Calculated properties

- ZrVNb2N4 (zirconium vanadium niobium nitride) (P3m1, No. 156), on the lattice of ZrTaNb2N4: DFT-HSE06 theoretical band gap 0.00 eV
- intermetallic Pd7In (I4/mmm, No. 139): DFT-PBEsol volume 15.1 Å³/atom
- Cu2ZnSiS2Se2 (Fmm2), -2% biaxial strain in the (001) plane: DFT-HSE06 longest distance from Zn to its first shell of neighbours 2.442 Å, strain normal to the (001) plane 2.316 %
- VCrB2 (vanadium chromium boride) (Amm2, No. 38), at 10 GPa: DFT-r2SCAN density of states within about 0.2 eV of the Fermi level 0.500 states/eV per atom, mean Fermi velocity 3.790 10⁵ m/s